DFT results

PBEsol run on bismuth antimonide in No. 10, +1.5% shear strain between [001] and [010] finished: energy relative to the unstrained cell = 0.351 meV/atom, shear stress = 0.232 GPa
PET-OMAD-S (machine-learned potential) run on W3GeSi5 in Cm, +1.5% uniaxial strain along [010] finished: energy relative to the unstrained cell = 3.774 meV/atom, uniaxial stress, positive in tension = 5.852 GPa
CHGNet 0.3.0+D3(BJ) (machine-learned potential) run on hafnium trisulfide in No. 11, -3% uniaxial strain along [001] finished: energy relative to the unstrained cell = 1.776 meV/atom, uniaxial stress, positive in tension = -0.889 GPa
LDA run on Zr3GeO8 in No. 121, -1.6% biaxial strain in the (001) plane finished: energy relative to the unstrained cell = 9.286 meV/atom, mean in-plane stress, positive in tension = -8.905 GPa
rVV10 run on Ge2Y2Te5 in No. 164, +1.5% biaxial strain in the (0001) plane, other dimensions held finished: energy relative to the unstrained cell = 3.770 meV/atom, mean in-plane stress, positive in tension = 1.212 GPa
PET-MAD-S 1.6 (machine-learned potential) run on 21R-silicon carbide, +0.75% uniaxial strain along [1-100] finished: energy relative to the unstrained cell = 0.769 meV/atom, uniaxial stress, positive in tension = 3.175 GPa
LDA run on Ge2SbGaTe5 in No. 156, +3% biaxial strain in the (0001) plane, other dimensions held finished: energy relative to the unstrained cell = 16.12 meV/atom, mean in-plane stress, positive in tension = 3.007 GPa
PBEsol run on AgKBr2 in No. 164, -1.5% biaxial strain in the (0001) plane finished: energy relative to the unstrained cell = 1.896 meV/atom, mean in-plane stress, positive in tension = -0.694 GPa
MACE-MPA-0 (machine-learned potential) run on Ge2STe in No. 6, -1% biaxial strain in the (001) plane finished: energy relative to the unstrained cell = 1.500 meV/atom, mean in-plane stress, positive in tension = -0.981 GPa
GFN1-xTB (tight binding) run on Ge9Si in R3m, +2.4% biaxial strain in the (0001) plane finished: energy relative to the unstrained cell = 11.18 meV/atom, mean in-plane stress, positive in tension = 2.957 GPa
PET-OMAD-S (machine-learned potential) run on NaSi2N3 in No. 36, -2.4% uniaxial strain along [010], other dimensions held finished: energy relative to the unstrained cell = 6.290 meV/atom, uniaxial stress, positive in tension = -8.026 GPa
PBEsol run on rock-salt barium telluride, -4.5% uniaxial strain along [111], other dimensions held finished: energy relative to the unstrained cell = 12.74 meV/atom, uniaxial stress, positive in tension = -2.158 GPa
EAM (force field) run on Pt7Cu in No. 225, +0.5% uniaxial strain along [110] finished: energy relative to the unstrained cell = 0.241 meV/atom, uniaxial stress, positive in tension = 1.062 GPa
MACE-MPA-0 (machine-learned potential) run on AsNbO4 in No. 33, +2.4% uniaxial strain along [001] finished: energy relative to the unstrained cell = 3.023 meV/atom, uniaxial stress, positive in tension = 2.711 GPa
MACE-MPA-0 (machine-learned potential) run on AlGaIn2O6 in No. 187, +1% biaxial strain in the (0001) plane finished: energy relative to the unstrained cell = 2.047 meV/atom, mean in-plane stress, positive in tension = 2.769 GPa
GFN1-xTB (tight binding) run on SnSi3C4 in No. 215, +1.6% uniaxial strain along [111] finished: energy relative to the unstrained cell = 3.262 meV/atom, uniaxial stress, positive in tension = 5.566 GPa